First-principles data

compound	space group	method	remark	formation energy per atom [eV per atom]
MgAcSiBr	R-3m	LDA	doubtful: it includes the strain energy of another functional's geometry	-1.07
FeC₂N₂SeS	Cm, #8	optB86b-vdW	not the ground state; doubtful: it includes the strain energy of another functional's geometry	0.23